DFT results

## individual W adatom on Pt(111) at +3% (tensile) in-plane biaxial strain
PBEsol results
E(hcp) − E(fcc): 0.123 eV